First-principles data

CaPbSSe (R3m) by PBEsol (remark: without LO-TO splitting) => highest Γ-point phonon frequency 215 cm^-1
KLi$_{2}$AsS$_{4}$ (I$\bar{4}$2m) by SevenNet-0 (machine-learned potential) (remark: without LO-TO splitting) => highest Γ-point phonon frequency 357 cm^-1